DFT results

ScBiSe3 (space group P21/m) / r2SCAN0 / computed lowest direct band-gap energy E_dir 2.708 eV
orthorhombic Al₂Ca₂O₅ (space group Ima2) / DFT (LDA) / formation energy -3.5 eV/atom [expt.: Al2Ca2O5 (phase not stated): formation enthalpy -704 kcal/mol, or -3.39 eV/atom (298 K)]